DFT results

crystal, symmetry, case, method, Voigt–Reuss–Hill shear modulus [GPa], E_VRH [GPa], second-order elastic constant C11 [GPa], second-order elastic constant C12 [GPa], second-order elastic constant C13 [GPa], second-order elastic constant C33 [GPa]
niobium arsenide, "I41md, #109", at the lattice parameters of NbP, PBEsol, 109.2, 288.5, 416.3, 243.3, 201.8, 323.3